crystal, space group, method, B0 [GPa]
ZrPt3, I4/mmm, r2SCAN, 236